Simulation summary

formula & symmetry & case & functional & remark & result \\
\hline
Rh & Fm3̄m & Sn randomly substituted for Rh, mean over directions with stationary atoms, 12.0 defects for every 100 sites of the host lattice & PBEsol + Kubo-Greenwood & - & electrical resistivity in the T → 0 limit 44.3 μΩ-cm; residual resistivity per unit defect concentration 3.7 μΩ cm per % of sites \\
α-cristobalite SiO2(101) with 4.9 single silanols per nm², then modified (added HCl: 2.5 per nm²) & - & recoil ejection of H3O from the surface, kick along the outward normal to the group H3O as a whole, which has no covalent bonds to the surface and whose O lies 0.99 Å below the highest atom, 1.63 nm² cell at 0 K & r2SCAN molecular dynamics & not checked against measurements & est. post-escape outward K.E. of OH₂(ClH) (recoil energy 1.77 eV) 0.09 eV; est. post-escape outward K.E. of H₂O (recoil energy 3.284 eV) 1.47 eV; est. post-escape outward K.E. of H₂O (recoil energy 5.474 eV) 3.58 eV; est. post-escape outward K.E. of H₂O (recoil energy 9.124 eV) 7.09 eV \\
HfO₂ (amorphous, 6.7 surface F per nm²) & - & surface Hf atom (bonded to 5 O and F, and to Cl of the adsorbate; 3.4 Å below the adsorbate-free surface's top heavy atom) beside intact adsorbed TaCl5, areal coverage of 0.84 per square nanometer & PBEsol ΔSCF on r2SCAN+rVV10 geometries & its lab check passed, but had no case like this; one small patch, and a learned potential made the glass; the surface is metastable, as it has a lower form; its calibration, in a metal, may not carry over; less sure for a transition metal in a compound & Hf 4f7/2 binding energy (referenced to the vacuum level of the adsorbate-free surface, calibrated to one measured line) 22.05 eV \\
unsupported 6-cation-layer (100) slab cleaved from ferroelectric o-Hf₀.₅Zr₀.₅O₂ (Pca21) & - & polarization along the c axis, alternating Hf/Zr layers, coverage of 1 H₂O per 26 Å² on each surface & HSE06 on r2SCAN+rVV10 geometries & the same calculation in r2SCAN+rVV10 missed its lab check; the bare film is only metastable & average adsorption energy E_ads per H₂O molecule, referenced to the clean slab (negative if favourable) -1.685 eV \\